First-principles data

Compound & Symmetry & System & Method & Remark & Result \\
\hline
CH$_{2}$CHC* on Rh(100) & - & - & rev-vdW-DF2 & - & shortest bond from adsorbate C to surface Rh 2.02 Å; C-C bond length within the adsorbate 1.43 Å; longest C-H bond length within the adsorbate 1.10 Å \\
interstitial O near the interface of amorphous Al2O3 on amorphous InGaZnO4 & - & 4.4 Å into the amorphous InGaZnO4 from interface 1, bonded to 2 O at charge +2, bonded to 2 Ga + 1 Zn at charge -2 & HSE06 & one site in one model; the defect moves or rebonds away from this site; not converged with the cell's size; its depth differs with its charge; this method missed its lab check & effective correlation energy U (charge 0) 1.16 eV \\
the gas-phase oxidative addition Mo(CO)5 + HBr → MoHBr(CO)5 & - & - & ωB97X-D3(BJ) & - & transition-state entropy at 298 K and 1 bar (relative to the separated reactants, singlet path, step 2 of 2) -135.6 J/(mol K); zero-point contribution to the transition-state enthalpy (relative to the separated reactants, singlet path, step 2 of 2) -0.9 kJ/mol \\
gaseous Mo(CO)2(PF3) & - & name: dicarbonyl(trifluorophosphine)molybdenum & binary-encounter-Bethe (BEB) theory on G0W0 levels//ωB97X-D3(BJ) & not checked against measurements & electron-impact ionization rate coefficient (Maxwellian electrons, kT = 2 eV) 8.6e-16 m³/s; electron-impact ionization rate coefficient (Maxwellian electrons, kT = 3 eV) 5.1e-15 m³/s; electron-impact ionization rate coefficient (Maxwellian electrons, kT = 5 eV) 2.7e-14 m³/s; electron-impact ionization rate coefficient (Maxwellian electrons, kT = 10 eV) 1.2e-13 m³/s \\
perovskite-type KTaO$_{3}$ in which sodium replaces 6 of the potassium atoms in 8 formula units & - & one special quasirandom structure, stress-free, space group P42mc & r²SCAN+rVV10 & not checked against measurements & share of O in the valence band edge 0.99; share of Ta in the conduction band edge 0.96 \\
the reaction NiI* → Ni* + I* on Ni/Si-terminated NiSi(010) (axes b < a < c) & - & - & harmonic transition-state theory on rev-vdW-DF2 & this method missed its lab check on barriers & log10 of the forward rate constant in s⁻¹ (200 °C) 9.3; log10 of the forward rate constant in s⁻¹ (300 °C) 9.8; log10 of the forward rate constant in s⁻¹ (400 °C) 10.2; log10 of the backward rate constant in s⁻¹ (300 °C, per site at unit coverages) 11.1 \\
the reaction (CH3)2NNH2* → CH3N(CH2)NH2* + H* on Ru(0001) precovered with 1.3 dmpd per nm² & - & 1.59 nm² cell, dmpd: 2,4-dimethylpentadienyl & harmonic transition-state theory on RPBE//rev-vdW-DF2 & may be too fast, as any rise to the separated fragments isn't counted & log10 of the forward rate constant in s⁻¹ (200 °C) 5.1; log10 of the forward rate constant in s⁻¹ (300 °C) 6.5; log10 of the forward rate constant in s⁻¹ (400 °C) 7.4 \\
tantalum nitride (Ta$_{4}$N$_{5}$) & I4/m, No. 87 & chromium on the tantalum site & r2SCAN & - & Bader charge of Cr 1.59 e; magnetic moment of Cr 2.45 μB; relaxation volume -2.1 Å³; shortest Cr-N distance 2.08 Å \\
non-crystalline In–Ga–Zn oxide with [In]:[Ga]:[Zn] = 2:1:3 & - & Zn atom (bonded to 4 O; 2.73 Å from the defect) at an O vacancy (charge +2; the missing O was bonded to 2 Ga and 1 Zn; nearest metals Ga at 1.4 Å, Zn at 2.2 Å, Ga at 2.5 Å, Zn at 2.7 Å and Zn at 2.8 Å) & r2SCAN & not checked against measurements; a learned potential made the glass; includes a lasting rearrangement of the glass; without the cell's charged background, about 0.2 eV higher per unit of positive charge; with the core hole its sign may differ & initial-state Zn 1s binding-energy shift (relative to its element's mean in the defect-free film) 0.18 eV; initial-state Zn 1s binding-energy shift (relative to the same atom without the defect) 0.14 eV \\
reactant-side complex (gas-phase protolysis, Ta(CH$_{3}$)$_{3}$Cl$_{2}$ + PH$_{3}$ → Ta(CH$_{3}$)$_{3}$(PH$_{2}$)Cl + HCl) & - & multiplicity: singlet & ωB97M-V//ωB97X-D3(BJ) & not checked against measurements & enthalpy at 298 K relative to the separated reactants -5.1 kJ/mol \\
CH3CH2OH adsorbed on Mo(110) precovered with 2.3 acac per nm² & - & 1.75 nm² cell, acac: acetylacetonate & RPBE//rev-vdW-DF2 & the same calculation in rev-vdW-DF2 missed its lab check on clean surfaces; the layer has a lower arrangement that the search missed & adsorption energy (negative if bound) 0.18 eV \\
substitutional Be on the Ta site in amorphous Ta$_{50}$Si$_{20}$N$_{30}$ & - & site-averaged & r2SCAN & a learned potential made the glass & magnetic moment of Be 0 μB; distance from Be to its nearest atom 1.65 Å \\
(101) surface of α-cristobalite SiO$_{2}$ with a single-silanol density of 4.9 nm⁻² & - & surface O atom (bonded to H and Si, and to Ta of the adsorbate; donating an H bond to O; 0.1 Å below the adsorbate-free surface's top heavy atom) beside the adsorbed product of the step O-TaCl4* + NH3 → O-TaCl3(NH2)* + HCl (earlier: TaCl5 binds at O-H and loses Cl as HCl), at a coverage of 0.61/nm² & PBEsol ΔSCF on r²SCAN+rVV10 geometries & its lab check passed, but had no case like this; the product may have lower forms & core-level O 1s binding energy (from the vacuum level of the adsorbate-free surface, calibrated to one measured line) 539.08 eV; core-level O 1s binding-energy shift (relative to the substrate's own line) 1.14 eV \\
non-crystalline In-Ga oxide of metal composition In:Ga = 1:2 & - & O atom (bonded to 2 In and 2 Ga at 1.92 to 2.29 Å), pristine, quenched model 7 & r²SCAN with semicore states & such values missed their lab check; a learned potential made the glass & quadrupole coupling C_Q of ¹⁷O 1.45 MHz \\
bare Ti(0001) & - & surface Ti atom (bonded to 9 Ti, and to Cl and W of the adsorbate; 0.1 Å above the adsorbate-free surface's top heavy atom; one of 2 alike) beside the adsorbed product of the step WCl5 → WCl4* + Cl*, coverage 0.84 per nm² & r²SCAN ΔSCF on r²SCAN+rVV10 geometries & its lab check passed, but had no case like this; the product may have lower forms & core-level Ti 2p3/2 binding energy (from the Fermi level, calibrated to one measured line) 453.69 eV; core-level Ti 2p3/2 binding-energy shift (relative to the substrate's own line) -0.03 eV; initial-state part of the Ti 2p3/2 shift (relative to the substrate's own line) 0.08 eV; final-state (screening) part of the Ti 2p3/2 shift (relative to the substrate's own line) -0.11 eV \\
gaseous HfCl2Br & - & name: bromodichlorohafnium & binary-encounter-Bethe (BEB) theory on G0W0 levels//ωB97X-D3(BJ) & not checked against measurements & total electron-impact ionization cross section at 50 eV 15.0 Å²; total electron-impact ionization cross section at 70 eV 15.3 Å²; total electron-impact ionization cross section at 100 eV 14.5 Å²; total electron-impact ionization cross section at 200 eV 11.0 Å²; total electron-impact ionization cross section at 500 eV 6.28 Å²; total electron-impact ionization cross section at 1000 eV 3.75 Å² \\